According to HSE06+BSE, ordered LuTlS0.5Se1.5 (space group P3m1) has a refractive index at 589 nm including excitonic effects of 3.253.

At the G0W0+BSE level, Mg2SSe (space group R-3m) (+1% biaxial strain in the (0001) plane, other dimensions held) shows a refractive index at 589 nm including excitonic effects of 2.573.

According to HSE06+BSE, TaSbO5 (space group P4/n) has a refractive index at 589 nm including excitonic effects of 2.166.

At the HSE06+BSE level, BeMg3Te4 (space group Cm) (-1.5% strain applied along the [010] axis) shows a refractive index at 589 nm including excitonic effects of 2.802.

According to HSE06+BSE, CuAu-ordered Ga0.5Al0.5N (under 5 GPa) has a refractive index at 589 nm including excitonic effects of 2.373.

At the HSE06+BSE level, Zn4SeS3 (space group P-43m) shows a refractive index at 589 nm including excitonic effects of 2.627.

At the G0W0+BSE level, zinc metagermanate (ZnGeO3) (space group R-3) (at the lattice parameters of ZnSnO3) shows a refractive index at 589 nm including excitonic effects of 2.141.

At the HSE06+BSE level, La2HfZrO7 (space group Cm) (at 10 GPa) shows a refractive index at 589 nm including excitonic effects of 2.288.